compound; functional; remark; energy separation to the next level [meV]
GaAs doped with 1 × 10¹⁷ cm⁻³ zinc at a strain of +0.165%; VASP (PBEsol); the next with an even envelope; 5.42